DFT results

Task: estimate the r²SCAN result for Rb₂CaP₂O₆ (R3̄m).
Answer: hole mass (in the ab plane) 2.6 m_e and hole mass (along c) 0.77 m_e

Task: estimate the r²SCAN+rVV10 result for K2RaSnPo4 (I-42m).
Answer: hole mass (in the ab plane) 0.56 m_e and hole mass (along c) 4.2 m_e

Q: What does r²SCAN+rVV10 give for LaSmNI2Br (C2/m)?
A: The hole mass (along b) is 0.83 m_e and the hole mass (at 3° from c) is 11 m_e.

Q: What does r²SCAN+rVV10 give for WMoS4 (Cmm2)?
A: The hole mass (along a) is 0.68 m_e, the hole mass (along b) is 0.78 m_e and the hole mass (along c) is 0.89 m_e.